Calculated properties

Ca3N2 in C2/m, (100) surface, 4.9 Å film by DFT (r2SCAN) => ionisation energy 2.5 eV
Hf2PtSe3Te3, S substituting for Se (site 2 of 3) in a sheet, 1 in 9 by DFT (PBEsol) (remark: doubtful) => ionisation energy 4.7 eV
monoclinic Bi3SbSe6 in No. 11, (010) surface plane, 8.2 Å thin film by DFT (PBEsol) => ionisation energy 5.2 eV
TeSe2, neutral Se vacancy in a sheet, 36-atom cell by hybrid DFT (HSE06) (remark: doubtful: the cells may differ in a second way, such as a distortion that only some of them made, so their differences needn't come from the stated change) => ionisation energy 5.7 eV